DFT results

TiFe3CoAu (R3m, No. 160) / GGA-PBEsol (remark: doubtful) / bulk modulus B: 200 GPa